DFT results

Q: What does MACE-MPA-0 (machine-learned potential) give for the (010) facet of cadmium chromium telluride (CdCrTe2) [R3m] (d_slab = 8.9 Å)?
A: The surface energy σ is 0.22 J/m².

Task: estimate the LDA result for the (11-20) InAl2NP2 surface [P3m1] (d_slab = 7.5 Å).
Answer: E_vac − E_CBM 4.24 eV

Q: What does PBE0@PBE give for indium aluminum gallium nitride (In3Al2GaN6) [Cm]?
A: The calculated E_g (direct) is 2.349 eV.

Q: What does r2SCAN+D3(BJ) give for the (11-20) facet of scandium gallium carbide (ScGa3C3) [P-6m2] (d_slab = 3.4 Å)?
A: The calculated VBM–CBM gap is 0.00 eV.

Task: estimate the AM05 result for substitutional copper on the potassium site in ordered Rb0.5K0.5Cl [P4/mmm] (1/8 substitution).
Answer: ΔE_sub 4.25 eV

Q: What does LDA give for In substituting for Bi (site 1 of 3) in BiTe [P-3m1] (1 in 18) (remark: doubtful: it includes the strain energy of another functional's geometry)?
A: The ΔE_sub is 0.04 eV.

Q: What does MACE-MPA-0 (machine-learned potential) give for zirconium tungsten ruthenium silicide (Zr3WRu2Si3) [Amm2]?
A: The volume is 16.3 Å^3/atom.

Task: estimate the rSCAN result for the (111) facet of cubic diamond (C) (slab thickness 12.3 Å, H-passivated).
Answer: E_vac − E_CBM 0.57 eV

Q: What does r2SCAN+D3(BJ)-ATM give for the (11-20) ordered Sc0.5In0.5N surface [P3m1] (d_slab = 8.9 Å)?
A: The calculated VBM–CBM gap is 1.54 eV.

Task: estimate the PBEsol result for YSc3AlN5 [Cm].
Answer: formation energy from the elements -1.79 eV per atom

Task: estimate the PBE result for ordered Hf0.75Zr0.25O2 [I-42m].
Answer: CBM effective mass 0.88 m_0

Q: What does r2SCAN+rVV10 give for the (001) cotunnite-type PbF2 surface (d_slab = 15.3 Å)?
A: The E_vac − E_VBM is 6.57 eV.

Task: estimate the LDA result for ZrTiSi2 [Pmn21].
Answer: mean density of states in a window of roughly ±0.4 eV centred on E_F 0.386 states/eV per atom

Q: What does r2SCAN give for a neutral oxygen-site vacancy (4-fold site) in sodium iron oxide (Na2FeO4) [Cmcm] (periodic cell with 28 atoms)?
A: The total spin magnetic moment of the cell is 8 μ_B and the largest on-site spin moment is 1.544 μ_B.

Q: What does RPBE give for Pt4GeSi3 [Pm] (remark: doubtful: it includes the strain energy of another functional's geometry)?
A: The formation energy from the elements is -0.57 eV per atom.

Q: What does TPSS give for yttrium scandium aluminum nitride (YSc2AlN4) [Cmmm] (remark: doubtful: the gap is so narrow that the bands may be inverted)?
A: The CBM effective mass is 0.27 m_0.

Q: What does r2SCAN give for a film, in (110) orientation, of ZrSiO4 (roughly 9 Å in thickness, outermost O sites occupied by S)?
A: The E_vac − E_CBM is 4.27 eV.

Q: What does PBE+D3(BJ) give for substitutional bismuth on the tellurium site in vulcanite CuTe [Pmmn] (doped with 12.5% bismuth)?
A: The mean density of states in a window of roughly ±0.4 eV centred on E_F is 0.386 states/eV per atom.

Q: What does PBE give for the Hf-Ta-In compound Hf3Ta9In10 [C2/m]?
A: The mass density is 12.08 g/cm3, the mean nearest-neighbour (NN) spacing is 2.889 angstrom, the a is 16.44 angstrom, the b is 9.602 angstrom, the unit cell dimension c is 5.769 angstrom and the interaxial angle β in the conventional cell is 90.21 °.

Task: estimate the AM05 result for the (001) Al4GeO8 surface [C2/m] (d_slab = 7.6 Å) (remark: doubtful: it includes the strain energy of another functional's geometry).
Answer: surface energy σ 1.70 J/m²

Q: What does PBEsol give for HfTi3O8 [Cm]?
A: The a is 12.41 angstrom, the b is 3.794 angstrom and the unit cell dimension c is 6.637 angstrom.

Task: estimate the PBE result for the (10-10) surface of TiS [P63/mmc] (8.3 Å film).
Answer: E_vac − E_F 3.65 eV

Q: What does PET-OMat-S+D3(BJ) (machine-learned potential) give for S substituting for Br in CdI2-type MgBr2 [P-3m1] (under -0.5% of biaxial strain in the (0001) plane, 1 in 18)?
A: The ΔE_sub is 2.34 eV.

Task: estimate the r2SCAN result for the (100) facet of hafnium zirconium titanium nitride (Hf3ZrTi2N6) [C2/m] (d_slab = 9.4 Å).
Answer: surface energy σ 2.93 J/m²

Q: What does WC give for lithium tantalum niobium oxide (Li2TaNbO6) [R-3] (remark: doubtful: the cell and its end members may not have kept one structure)?
A: The ΔH_mix relative to LiNbO3 (R-3c) and LiTaO3 (R-3c) is -2.061 meV atom⁻¹.

Q: What does r2SCAN give for the (11-20) facet of zirconium molybdenum nitride (ZrMoN2) [P-6m2] (d_slab = 7.4 Å)?
A: The E_vac − E_F is 3.74 eV.

Task: estimate the PBE0 result for the (010) surface of Zn2SiO4 [Pbam] (4.7 Å film).
Answer: E_vac − E_CBM 2.32 eV

Task: estimate the TPSS result for strontium aluminum gallium germanide (Sr2AlGaGe2) [Pmm2] (remark: doubtful: it includes the strain energy of another functional's geometry).
Answer: ΔH_mix relative to SrAlGe (P-6m2) and SrGaGe (P-6m2) 0.807 meV atom⁻¹

Task: estimate the PET-OMat-S (machine-learned potential) result for substitutional magnesium on the indium site (next to 1 As and 3 P) in In6P5As [C222] (1/12 substitution).
Answer: ΔE_sub -0.09 eV

Task: estimate the HSE06 result for a sheet of Bi3SbTe3Se3.
Answer: E_vac − E_VBM 5.58 eV

Q: What does PBE give for an isolated sheet of Ta3MoSe5S3 (remark: doubtful: it includes the strain energy of another functional's geometry)?
A: The E_mix (reference: Mo4Se5S3 and Ta4Se5S3 sheets of the same type) is 4.732 meV atom⁻¹.

Task: estimate the AM05 result for substitutional fluorine on the oxygen site (4-fold site) in strontium ruthenium hafnium oxide (Sr2RuHfO6) [I4/m] (doped with 8.33% fluorine) (remark: doubtful: the average over energy may be far from the value at the Fermi level itself, and can even change the other way).
Answer: mean density of states in a window of roughly ±0.4 eV centred on E_F 0.345 states/eV per atom and spin polarization near E_F -57.80 %